First-principles data

| Compound | Space group | System | Method | Remark | Result |
|---|---|---|---|---|---|
| LiScI4 | C2/m | sheet, 2 layers | r2SCAN+D3(BJ) | doubtful | hole effective mass (harmonic mean over directions) 0.706 m_0 |
| AlGaBN₃ | P2₁ | - | DD-RSH-CAM | - | calculated maximum gap around the Fermi energy 6.265 eV; calculated HOMO-LUMO energy gap ΔEHL 6.265 eV |